Calculated properties

Zr<sub>8</sub>GaCo<sub>3</sub> (space group P422, tetragonal)
functional: LDA
remark: doubtful: it includes the strain energy of another functional's geometry
formation energy per atom: -0.29 eV per atom

Rb<sub>8</sub>K<sub>4</sub>As<sub>3</sub>P (space group Imm2, orthorhombic)
functional: HSE06
average bond length from P to its 11 closest atoms: 3.659 angstrom

LiFePb<sub>2</sub>O<sub>6</sub>, (010)-oriented slab, roughly 8 angstroms thick, using the ordered phase's crystallographic axes
functional: PBEsol+DMFT
remark: not the ground state
maximum dynamically screened moment of a d shell in the paramagnetic state: 3.860 μ_B
largest instantaneous d-electron local moment: 3.986 μ_B

Sn6CuAg5 (space group R-3)
functional: HSE06
formation energy per atom: 0.08 eV per atom

MgPbSnS<sub>3</sub> (space group P3m1, trigonal)
functional: SCAN+rVV10
remark: doubtful: the gap is so narrow that the bands may be inverted
hole eff. mass (directional harmonic avg.): 0.221 mₑ

m-LaNbO<sub>4</sub>, S atom occupying an O lattice site (S<sub>O</sub>) (site 2 of 2), 1 out of 16
functional: LDA
remark: doubtful: it includes the strain energy of another functional's geometry
energy of substitution: 3.91 eV

Ti<sub>5</sub>ZnSb<sub>2</sub>(101) slab (space group I4/mcm, tetragonal), t<sub>film</sub> = 9.2 Å
functional: r²SCAN
electron work function: 3.78 eV

Sc2RuSn (space group P4/mmm), (110) surface, 9.1 Å film
functional: LDA
remark: doubtful: it includes the strain energy of another functional's geometry
surface formation energy: 1.64 J m-2